Task: estimate the r²SCAN result for the (112̄3) surface plane of huntite-type YGa₃(BO₃)₄ in R32, No. 155 (outermost layer O (out of BO), subsurface half a plane of B, Y, half a plane of O, O, O, half a plane of Ga, BO, 2 O, half a plane of O and Ga and, on the other side, outermost layer half a plane of O, subsurface half a plane of Ga, B, 2 O, half a plane of O, O, half a plane of B, Ga, 2 O, 2 O, B (out of BO) and 2 Ga).
Answer: mean surface energy 1.08 J/m², filled surface states above valence top 0.75 eV, empty surface states below conduction bottom 1.42 eV and mean tensile surface stress averaged over directions 1.5 N/m

Task: estimate the r²SCAN result for the (101̄0) surface plane of YbAl₂Ge₂ in P3̄m1, No. 164 (outermost layer Yb, subsurface AlGe and, on the other side, outermost layer AlGe, subsurface AlGe).
Answer: mean surface energy 1.14 J/m² and mean tensile surface stress averaged over directions 0.7 N/m

Task: estimate the r²SCAN result for the (0001) surface plane of Y₅Hf₃N₈ in R3̄m, No. 166 (outermost layer half a plane of Y, subsurface 4 N).
Answer: mean surface energy 2.41 J/m² and mean tensile surface stress averaged over directions 1.6 N/m

Q: What does r²SCAN give for the (110) surface plane of Cu3Au-type MnPt₃ (outermost layer MnPt, subsurface 2 Pt and, on the other side, outermost layer 2 Pt, subsurface MnPt)?
A: The mean surface energy is 2.12 J/m² and the mean tensile surface stress averaged over directions is 1.8 N/m.

Q: What does r²SCAN give for the (0001) surface of MgZr2N in R-3m (ending in Mg over Zr and, on the other side, ending in Zr over N)?
A: The mean surface energy is 1.28 J/m² and the mean tensile surface stress averaged over directions is 0.9 N/m.

Task: estimate the r²SCAN result for the (01-12) surface of Ba3Rh2RuO9 in R3m (ending in half a plane of O over BaO).
Answer: mean surface energy 1.06 J/m² and mean tensile surface stress averaged over directions 0.6 N/m

Task: estimate the r²SCAN result for the (001) surface plane of TiTa₅C₃ in C2/m, No. 12 (outermost layer half a plane of C, subsurface Ta, Ta₂C and Ta and, on the other side, outermost layer half a plane of C, subsurface Ti).
Answer: mean surface energy 2.94 J/m² and mean tensile surface stress averaged over directions 1.8 N/m

Q: What does r²SCAN give for the (001) surface plane of GdNiGe₃ in Cmmm, No. 65 (outermost layer GdGe, subsurface NiGe₂ and, on the other side, outermost layer NiGe₂, subsurface GdGe)?
A: The mean surface energy is 1.41 J/m² and the mean tensile surface stress averaged over directions is 1.5 N/m.

Task: estimate the r²SCAN result for the (110) surface plane of V₄Co₅Sb₅ in I4̄, No. 82 (outermost layer Sb, subsurface Co and, on the other side, outermost layer Co, subsurface VSb).
Answer: mean surface energy 1.77 J/m² and mean tensile surface stress averaged over directions 1.3 N/m

Task: estimate the r²SCAN result for the (001) surface of L10 MnIr in P4/mmm (ending in Mn over Ir and, on the other side, ending in Ir over Mn).
Answer: mean surface energy 2.76 J/m² and mean tensile surface stress averaged over directions 0.9 N/m

Task: estimate the r²SCAN result for the (001) surface plane of YMg₁₀Ag₂ in Fmmm, No. 69 (outermost layer 2 Mg, subsurface 2 Mg and 2 Mg and, on the other side, outermost layer 2 Mg, subsurface 2 Mg and YAg₂).
Answer: mean surface energy 0.89 J/m² and mean tensile surface stress averaged over directions 0.3 N/m

Task: estimate the r²SCAN result for the (0001) surface plane of AlB2-type ZrB₂ (outermost layer Zr, subsurface 2 B and, on the other side, outermost layer 2 B, subsurface Zr).
Answer: mean surface energy 4.10 J/m² and mean tensile surface stress averaged over directions 0.9 N/m

Q: What does r²SCAN give for the (110) surface of Ca2Pt2ZnAl in Ibam (ending in half a plane of Pt over Ca and, on the other side, ending in half a plane of Pt over Pt and Ca)?
A: The mean surface energy is 1.08 J/m² and the mean tensile surface stress averaged over directions is 0.7 N/m.

Q: What does r²SCAN give for the (011) surface plane of SrPtAuAl₅ in Imm2, No. 44 (outermost layer half a plane of Sr, subsurface Al and Au and, on the other side, outermost layer half a plane of Sr, subsurface Al and Pt)?
A: The mean surface energy is 1.33 J/m² and the mean tensile surface stress averaged over directions is 1.3 N/m.

When Si3N4 (phase not stated) is measured, the mean surface energy is 1.8 J/m² (powder, clean, not oxidised).
Q: What does r²SCAN give for the (101̄0) surface plane of alpha-Si₃N₄ in P31c, No. 159 (outermost layer 2 Si, subsurface N and, on the other side, outermost layer Si, subsurface Si and 2 N)?
A: The mean surface energy is 2.86 J/m² and the mean tensile surface stress averaged over directions is -1.6 N/m.

Q: What does r²SCAN give for the (101) surface plane of VSbO₄ in I4₁md, No. 109 (outermost layer half a plane of O, subsurface SbO₂ and, on the other side, outermost layer half a plane of O, subsurface Sb)?
A: The mean surface energy is 0.74 J/m² and the mean tensile surface stress averaged over directions is 0.0 N/m.

Task: estimate the r²SCAN result for the (112̄0) surface plane of CaAl₂O₄ in P6₃, No. 173 (outermost layer Ca₆O₆, subsurface O and, on the other side, outermost layer O, subsurface 2 Al).
Answer: mean surface energy 1.54 J/m², filled surface states above valence top 0.88 eV, empty surface states below conduction bottom 0.55 eV and mean tensile surface stress averaged over directions 0.5 N/m

Task: estimate the r²SCAN result for the (100) surface plane of ordered Ba₀.₅Ca₀.₅Ga₂O₄ in Imm2, No. 44 (outermost layer BaCaO₂, subsurface O and, on the other side, outermost layer O, subsurface Ga₂O₂).
Answer: mean surface energy 1.16 J/m², filled surface states above valence top 1.06 eV, empty surface states below conduction bottom 0.21 eV and mean tensile surface stress averaged over directions -0.3 N/m

Task: estimate the r²SCAN result for the (110) surface of Y5Pd2In4 in Pbam (ending in 2 In over Pd and, on the other side, ending in In over Y).
Answer: mean surface energy 1.23 J/m² and mean tensile surface stress averaged over directions 0.8 N/m

Task: estimate the r²SCAN result for the (100) surface plane of BaPt₄Ge₁₂ in Im3̄, No. 204 (outermost layer BaGe₄, subsurface 4 Ge and, on the other side, outermost layer 4 Ge, subsurface 4 Pt).
Answer: mean surface energy 0.94 J/m² and mean tensile surface stress averaged over directions -0.5 N/m

Q: What does r²SCAN give for the (213̄0) surface plane of Y₅Zr₃Ni₁₆As₁₂ in P6̄2m, No. 189 (outermost layer Y, subsurface Zr and, on the other side, outermost layer YAs, subsurface YNi)?
A: The mean surface energy is 1.59 J/m² and the mean tensile surface stress averaged over directions is 0.6 N/m.

Task: estimate the r²SCAN result for the (101) surface plane of Mg₄Pt₃Au in P4/mmm, No. 123 (outermost layer half a plane of Pt, subsurface Mg and Au and, on the other side, outermost layer half a plane of Pt, subsurface Mg).
Answer: mean surface energy 1.62 J/m² and mean tensile surface stress averaged over directions 1.3 N/m

Task: estimate the r²SCAN result for the (111) surface plane of MgWRu₂ in Fm3̄m, No. 225 (outermost layer Mg, subsurface Ru and, on the other side, outermost layer Ru, subsurface W).
Answer: mean surface energy 2.96 J/m² and mean tensile surface stress averaged over directions 4.4 N/m

Q: What does r²SCAN give for the (101̄2) surface plane of Sr(BF₄)₃ in P6₃/m, No. 176 (outermost layer 2 F, subsurface BF₂) (remark: The work function lies outside the usual range, so it may be wrong)?
A: The mean surface energy is 0.18 J/m² and the mean tensile surface stress averaged over directions is 0.2 N/m.